DFT results

compound, symmetry, theory, result
Rb2Te3, Pnma, r²SCAN+rVV10 shifted to the HSE06 gap, static refractive index n(0) 2.78; ε_inf 7.70; n(589 nm) 4.21; double refraction at long wavelengths 1.297; birefringence value (Δn) at λ = 589 nm 3.475; direct optical absorption onset E_onset at 1 μm⁻¹ 1.94 eV
MgZn4Te5, P3m1, r²SCAN shifted to the HSE06 gap + SOC, static refractive index n(0) 2.62; ε_inf 6.87; n(589 nm) 2.89; double refraction at long wavelengths 0.010; birefringence value (Δn) at λ = 589 nm 0.001; direct optical absorption onset E_onset at 1 μm⁻¹ 2.21 eV
SrThF6, Fm-3m, r²SCAN shifted to the HSE06 gap, static refractive index n(0) 1.35; ε_inf 1.82; n(589 nm) 1.35; Abbe coefficient 84; direct optical absorption onset E_onset at 1 μm⁻¹ 9.41 eV; calculated energy difference ΔE (absorption onset minus band gap) 0.72 eV
Tl3AtBr2, Immm, r²SCAN+rVV10 shifted to the HSE06 gap, static refractive index n(0) 2.36; ε_inf 5.58; n(589 nm) 2.57; double refraction at long wavelengths 0.025; birefringence value (Δn) at λ = 589 nm 0.064; direct optical absorption onset E_onset at 1 μm⁻¹ 2.39 eV
Li2MnSnO4, I-4m2, r²SCAN+U shifted to the HSE06 gap, static refractive index n(0) 1.92; ε_inf 3.67; n(589 nm) 1.98; double refraction at long wavelengths 0.018; birefringence value (Δn) at λ = 589 nm 0.038; direct optical absorption onset E_onset at 1 μm⁻¹ 2.54 eV
Ba2DyPaS6, P2_1/c, r²SCAN+rVV10 shifted to the HSE06 gap, static refractive index n(0) 2.38; ε_inf 5.64; n(589 nm) 2.53; double refraction at long wavelengths 0.012; birefringence value (Δn) at λ = 589 nm 0.014; Abbe coefficient 11
NH4Gd(C2O4)2·H2O, P2/c, r²SCAN+rVV10 shifted to the HSE06 gap, static refractive index n(0) 1.62; ε_inf 2.61; n(589 nm) 1.64; double refraction at long wavelengths 0.101; birefringence value (Δn) at λ = 589 nm 0.110; Abbe coefficient 49
K5H4Br, R-3m, r²SCAN+rVV10 shifted to the HSE06 gap, static refractive index n(0) 1.60; ε_inf 2.56; n(589 nm) 1.64; double refraction at long wavelengths 0.009; birefringence value (Δn) at λ = 589 nm 0.010; Abbe coefficient 21